With rSCAN, we obtain for the (010) surface of NaLiTe [Pnma] (9.1 Å film) an E_vac − E_VBM of 4.9 eV.
Calculations on a 2D form of monoclinic bismuth sulfobromide (BiSBr) [No. 11] (2 monolayers) with HISS yield an E_vac − E_VBM of 7.3 eV.
With rVV10, we obtain for a sheet of Pt2S3Se [P2/m] (1 layer) an E_vac − E_VBM of 6.2 eV.
With LDA, we obtain for a (010) film of Ga2PAs (about 14 Å thick ({11-20} on the underlying hexagonal axes)) an E_vac − E_VBM of 5.1 eV.
Calculations on tetragonal AuCuCs2Cl6(100) [No. 139] (slab thickness = 10.7 Å) with r²SCAN yield an E_vac − E_VBM of 5.9 eV.
With PBEsol, we obtain for tetragonal SrLi2GeS4(100) [No. 121] (slab thickness = 9.8 Å) an E_vac − E_VBM of 6.4 eV.
With LDA, we obtain for monoclinic HgK2SeTe(100) [No. 11] (slab thickness = 15.9 Å) an E_vac − E_VBM of 3.9 eV.
With HSE06, we obtain for the (010) surface of SnGe2SeTe2 [Cm] (6.3 Å film) an E_vac − E_VBM of 4.8 eV.
Calculations on orthorhombic ZnCdS2(110) [No. 26] (slab thickness = 6.8 Å) with r²SCAN yield an E_vac − E_VBM of 6.2 eV.
With r2SCAN+rVV10, we obtain for a 2D form of monoclinic W2SeTe3 [No. 8] (2 monolayers) (remark: doubtful) an E_vac − E_VBM of 4.6 eV.
Calculations on orthorhombic Ba5P4(001) [No. 64] (slab thickness = 16.7 Å) with HSE12s yield an E_vac − E_VBM of 2.3 eV.
With r²SCAN, we obtain for monoclinic HgCdSe2(010) [No. 8] (slab thickness = 6.5 Å) an E_vac − E_VBM of 5.7 eV.
With HISS, we obtain for orthorhombic Cu2BaSe2(010) [No. 62] (slab thickness = 8.3 Å) an E_vac − E_VBM of 4.6 eV.
Calculations on a (010)-oriented surface of orthorhombic cesium tin fluoride (CsSnF3) [No. 62] (slab thickness = 4.5 Å) with LDA yield an E_vac − E_VBM of 5.8 eV.
Calculations on tetragonal VZnAgO4(100) [No. 82] (slab thickness = 7.6 Å) with r²SCAN yield an E_vac − E_VBM of 7.1 eV.
Calculations on hexagonal PdLaP(11-20) [No. 194] (slab thickness = 8.5 Å) with PBEsol yield an E_vac − E_VBM of 3.3 eV.